Computed values

TiMo3Se7Te [P1], neutral Mo-on-Se antisite (site 2 of 7), 24-atom cell by rVV10 => density of states within about 0.4 eV of the Fermi level 0.346 states/eV per atom
MgScPd4Ga2 [P4/mmm, tetragonal], Ag at the Pd position (AgPd), 1 out of 16 by PBEsol => density of states within about 0.4 eV of the Fermi level 0.452 states/eV per atom
Zr2Pt3NiSi4 [P-4m2, tetragonal] by WC => density of states within about 0.4 eV of the Fermi level 0.404 states/eV per atom
TaWMoP3 [Pmm2, orthorhombic] by PBEsol => density of states within about 0.4 eV of the Fermi level 0.362 states/eV per atom
Ti3Nb3Ir2 [Pmm2, orthorhombic], neutral Ti vacancy defect (VTi) (site 2 of 2), periodic cell with 32 atoms by HSE06 => density of states within about 0.4 eV of the Fermi level 0.648 states/eV per atom
NbMoSSe3 [Pmm2], Te substituting for S, 1 in 4 by optB88-vdW => density of states within about 0.4 eV of the Fermi level 0.549 states/eV per atom
LaPtSi2 [Cmcm, orthorhombic], neutral Si vacancy defect (VSi) (3-fold site), periodic cell with 32 atoms by AM05 => density of states within about 0.4 eV of the Fermi level 0.389 states/eV per atom
HfTi2Te4Se2 [C2/c] by rev-vdW-DF2 => density of states within about 0.4 eV of the Fermi level 0.477 states/eV per atom, energy of mixing from HfTi2Se6 and HfTi2Te6 in the P-31c structure 7.489 meV/atom
CaRh2Ge2 [P4/nmm, tetragonal], neutral Ca vacancy defect (VCa), periodic cell with 30 atoms by HSE06 => density of states within about 0.4 eV of the Fermi level 0.341 states/eV per atom
AgGa7 [Fm-3m], neutral H interstitial, 32-atom cell by r2SCAN (remark: doubtful) => density of states within about 0.4 eV of the Fermi level 0.354 states/eV per atom
NiCu2Al3 [P4/mmm, tetragonal] by LDA => density of states within about 0.4 eV of the Fermi level 0.233 states/eV per atom
hexagonal Laves phase MgIr2, neutral Ir vacancy defect (VIr) (12-fold site), periodic cell with 36 atoms by optPBE-vdW => density of states within about 0.4 eV of the Fermi level 0.709 states/eV per atom